compound, symmetry, case, theory, remark, result
(001) monoclinic Ni2GeSi surface, "P2_1/m, No. 11", 5.7 Å thick film, PBEsol, -, work function φ 4.4 eV
cubic KNaTa2O6, "Fm-3m, No. 225", -, HSE12+SOC, -, calculated largest gap near EF 3.985 eV; calculated gap between the highest occupied and lowest unoccupied levels 3.985 eV
(110) cubic RhPdAgIn surface, "F-43m, No. 216", 9.0 Å thick film, r2SCAN, -, work function φ 4.7 eV
Ba4Rh2AuZn, P-6m2, "neutral Zn vacancy, 32-atom cell, from the pure elements", r²SCAN+SOC, -, formation energy 1.0 eV
orthorhombic Fe5As, "Cmmm, No. 65", -, LDA, -, calculated band-gap energy 0.0 eV
Mg2Sc2Zr, I4/mmm, "(001) surface, 11.0 Å film", LDA, -, mean density of states in a window of roughly ±0.2 eV centred on EF 1.181 states/eV per atom
(001) monoclinic IrNiO4 surface, "P2/c, No. 13", 5.0 Å thick film, HSE06, -, ionization energy 6.8 eV
tetragonal AuCu2GaS4, "I-42m, No. 121", "neutral native S interstitial, supercell of 32 atoms", r2SCAN, -, mean density of states in a window of roughly ±0.4 eV centred on EF 0.519 states/eV per atom
trigonal Hf6SiBi2, "P31m, No. 157", "neutral missing Hf atom (11-fold site), 27-atom simulation cell, with respect to the elemental phases", PET-MAD-S 1.6 (machine-learned potential), -, formation energy 1.8 eV
orthorhombic LaCuRuGe2, "F222, No. 22", -, PBEsol, -, bulk modulus 114 GPa
tetragonal Mg2LaZn4, "I4/mmm, No. 139", -, optB88-vdW, -, volume per atom 19 Å³/atom
orthorhombic NbRuCoAg, "Pmmm, No. 47", -, vdW-DF-cx, "doubtful: the average over energy may be far from the value at the Fermi level itself, and can even change the other way", spin polarisation near the Fermi level -40.98 %
hexagonal Fe3PbGe2, "P6/mmm, No. 191", -, PET-OMat-S (machine-learned potential), doubtful: the cell and its end members may not have kept one structure, alloy formation enthalpy from the P6/mmm parent compounds FeGe and FePb 18.62 meV per atom
trigonal AgTlGeF6, "P312, No. 149", "O dopant on a F site, 5.56% O-doped", HSE06, -, calculated largest gap near EF 2.585 eV; calculated gap between the highest occupied and lowest unoccupied levels 2.426 eV; cell spin magnetic moment 1 μB; max. atomic spin moment ms 0.400 μB
cubic Fe4Ir4Mn4AlGa3, "P-43m, No. 215", -, LDA, doubtful, MAE (positive for easy axis) 0.000 meV per atom; magnetocrystalline anisotropy energy density (positive for an easy axis) 0.000 MJ/m³; μ_orb of the most magnetic element -0.036 μB; alloy formation enthalpy from the F-43m parent compounds FeIrMnGa and FeIrMnAl -1.181 meV per atom
Pt5Al, C2/m, "(100) surface, 5.7 Å film", r²SCAN+SOC, doubtful: it includes the strain energy of another functional's geometry, surface formation energy 1.7 J/m2
hexagonal Y4ZnC2Bi, "P-6m2, No. 187", -, MACE-MPA-0 (machine-learned potential), -, volume per atom 22 Å³/atom
monoclinic CaCd3Zn2N2As2, "Pm, No. 6", -, PET-MAD-S 1.6 (machine-learned potential), -, formation energy from the elements -0.2 eV atom⁻¹
orthorhombic RuRh5Al6, "Immm, No. 71", "Ga dopant on an Al site (next to 6 Rh and 2 Ru), 1-in-12 replacement", r2SCAN, -, lattice parameter a 4.209 Å; b-axis lattice constant 5.958 Å; cell length c 12.63 Å; average nearest-neighbor distance at the 8-coordinate dopant site 2.585 Å; relative variation of the volume per atom 0.175 %
Hf4RuRh3, I4/mmm, "(100) surface, 6.8 Å film", r2SCAN, -, avg. NN distance rNN 2.736 Å; vertical distance between the film's topmost and bottommost nuclei 4.660 Å; minimum distance between any two atoms 2.664 Å
hexagonal ScPdGa, "P-6m2, No. 187", -, HSEsol, -, calculated band-gap energy 0.0 eV
A15 Mo3Al, "Pm-3n, No. 223", "Pb dopant on an Al site, 1-in-8 replacement", r²SCAN-L, doubtful: it includes the strain energy of another functional's geometry, substitution energy 2.8 eV
monoclinic Ir3Rh3Al8, "Pm, No. 6", -, LDA, doubtful: it includes the strain energy of another functional's geometry, formation energy from the elements -0.9 eV atom⁻¹
(10-11) hexagonal PdAg3 surface, "P6_3/mmc, No. 194", 10.1 Å thick film, HISS, -, work function φ 4.3 eV